First-principles data

Calculations on Ca3VN3 (space group Cmcm) with r²SCAN yield a bulk elastic modulus of 94 GPa.